Simulation summary

formula, space group, system, theory, remark, surface formation energy [J m-2]
Nb2Au, P4/nmm, "(100) surface, 6.7 Å film", DFT-LDA, doubtful: it includes the strain energy of another functional's geometry, 2.7
orthorhombic O3 Si1 Sr1, No. 33, "(010) surface, film 11.3 angstroms in thickness", r²SCAN+D3(BJ)-ATM, -, 0.7
trigonal Ni3 Si4 Ti2, No. 164, "(11-20) surface, film 3.8 angstroms in thickness", r2SCAN meta-GGA, -, 1.8
LiCrSe2, R-3m, "(11-20) surface, 11.0 Å film", HISS, doubtful: it includes the strain energy of another functional's geometry, 0.9
monoclinic Al8 Mo2 Nb1, No. 12, "(100) surface, film 13.6 angstroms in thickness", r2SCAN meta-GGA, -, 2.2
orthorhombic F8 Mg1 Sr1 Zn2, No. 65, "(010) surface, film 10.6 angstroms in thickness", MACE-MPA-0 (machine-learned potential), -, 0.4
Ta2SnSe4, Imm2, "(100) surface, 8.5 Å film", r²SCAN+SOC, doubtful: it includes the strain energy of another functional's geometry, 0.8
hexagonal Pd1 Pt3, No. 194, "(10-10) surface, film 9.4 angstroms in thickness", DFT-LDA, doubtful: it includes the strain energy of another functional's geometry, 1.7